First-principles data

PBE0-D3(BJ)//ωB97X-D3(BJ) gives gaseous MoOCl(NEtMe)⁻ (doublet, anion of: chloro(ethylmethylamido)oxomolybdenum) a quartet-state electronic energy with respect to the doublet state of 0.07 eV.

transition-state theory on HSE06-D3(BJ)//r2SCAN+rVV10 predicts that the reaction Ga(CH3)3(g) + H* → Ga(CH3)2* + CH4(g) (exchange with a surface group; the molecule's C atom bonds to the surface group's H atom, and the rest of the molecule stays on the surface) at a surface N atom on H-terminated AlN(000-1) (H coverage of 3/4 monolayer, surface supercell of 1.00 nm²) (remark: not checked against measurements) has a log rate (base 10, s⁻¹ per free site) with the gas at 1 Torr as the initial state, at 1100 °C of 1.5, a log rate (base 10, s⁻¹ per free site) with the gas at 1 Torr as the initial state, at 1350 °C of 1.3, a log rate (base 10, s⁻¹ per free site) with the gas at 1 Torr as the initial state, at 1600 °C of 1.3, a log10 k (s⁻¹) for barrier crossing from the adsorbed state, 1100 °C of 8.8, a log10 k (s⁻¹) for barrier crossing from the adsorbed state, 1350 °C of 9.6 and a log10 k (s⁻¹) for barrier crossing from the adsorbed state, 1600 °C of 10.2.

r2SCAN+rVV10 predicts that one N2 molecule in hydrogenated amorphous silicon carbonitride (a-SiCN:H, 39 at.% H, Si₃₆N₂₂C₂₈H₅₄ cell) (static, min.-energy site, 1 cell, d(center–nearest atom) = 3 Å in pristine glass, min. contact d(N···H) = 2.77 Å) (remark: the glass is a bond-switching model) has a QTAIM charge of the molecule of -0.02 e, a length of the intramolecular bond (r_intra) of 1.112 Å, a greatest distance moved by any atom of the glass of 0.11 Å and a deformation energy of the glass of 0.00 eV.

r2SCAN with a full core hole gives an O atom (neighbours Ga at 1.87 Å (which has 4 O), Ga at 1.87 Å (5 O), Ga at 1.90 Å (5 O)) in amorphous indium gallium zinc oxide with an atomic ratio of In:Ga:Zn = 2:2:1 (defect-free, melt-quenched sample 2, broadened by 1 eV, energy scale aligned to the experimental peak of ZnO) (remark: such values missed their lab check; a learned potential made the glass) an O K-edge absorption onset at a cross section of 0.25 Mb of 533.35 eV, a center of mass of the O K-edge XAS spectrum between 528 and 548 eV of 538.62 eV, a photon energy of the 1st of 2 absorption maxima at the oxygen K edge of 535.6 eV and an energy of the 2nd of 2 peaks in the O K-edge XANES of 537.8 eV.

r2SCAN+rVV10 predicts that single Cs atom on freestanding graphene with a H-terminated four-atom hole (one C and its three neighbours), one H on each of 6 rim atoms (at its final position after adsorption) (remark: this method missed its lab check) has a magnitude of z relative to the sheet midplane of 2.80 Å.

PBE0-D3(BJ)/SMD//B3LYP-D4 with 12 explicit outer waters predicts that the aqueous equilibrium [WO3(OH)]⁻ + H3PO4 + H2O ⇌ [WO2(HPO4)(OH)(H2O)2]⁻ (ligand, in any protonation state: phosphate) (remark: not checked against measurements, and ωB97M-V/SMD's mean absolute error on binding constants is 1.8 log units) has a decimal logarithm of the equilibrium constant K at 25 °C of 2.6.

HSE06 on r2SCAN geometries predicts that an In atom (neighbours O at 2.14, 2.16, 2.18, 2.22 and 2.31 Å; nearest metal Ga at 3.11 Å; 2.08 Å from the defect) at an O vacancy (charge +1; the missing O was bonded to 2 In and 1 Zn; nearest metals In at 2.1 Å, In at 2.1 Å, Zn at 2.7 Å, Zn at 3.6 Å and Zn at 3.7 Å) in amorphous InGaZnO4 of low density (5.53 g/cm³) (remark: a learned potential made the glass; it may ionize in a larger cell; this form is never the stable one in HSE06) has a spin-up minus spin-down s-electron count in the atomic PAW sphere of 0.057 electrons, a p component of the local spin magnetization in the PAW sphere of 0.033 electrons and a local d spin magnetization in the PAW sphere of 0.007 electrons.

ωB97M-V//ωB97X-D3(BJ) gives the pre-reaction complex of the gas-phase protolysis BCl₃ + (CH₃)₂NNH₂ → BCl₂NHN(CH₃)₂ + HCl (multiplicity = 1) (remark: not checked against measurements) an enthalpy change from the free reactants at 298 K of -119.6 kJ mol⁻¹.

r2SCAN-D4//ωB97X-D3(BJ) predicts that the gas-phase ion-pair formation e⁻ + InEt2(hmds) → InEt(hmds)⁺ + C2H5⁻ + e⁻ (hmds: bis(trimethylsilyl)amido) (remark: not checked against measurements) has a 0 K thermochemical threshold energy of 8.22 eV.

harmonic transition-state theory on RPBE//rev-vdW-DF2 gives the reaction Ru(tmm)(CO)3* → Ru(CH2C(CH)CH2)(CO)3* + H* on Ru(0001) precovered with 7.5 NH per nm² (1.59 nm² cell, tmm: trimethylenemethane) (remark: may be too fast, as any rise to the separated fragments isn't counted) a log10 of the reactive sticking coefficient at 300 °C, neglecting site blocking by the layer of -13.1.

rev-vdW-DF2 predicts that MeSH adsorbed on bare Rh(111) (coverage 1.01 per nm², reacted: split into CH3S (on Rh) and H (on Rh), 1 S-H bond opened) (remark: the same calculation in r2SCAN+rVV10 missed its lab check; other products may be lower) has a reaction energy for chemisorption from the gas, with reaction at the surface (negative = exothermic) of -2.49 eV.

ωB97M(2)//PBE0-D3(BJ) gives the gas-phase reaction SeF2 → SeF + F an enthalpy of bond dissociation at 298 K of 349.0 kJ mol⁻¹.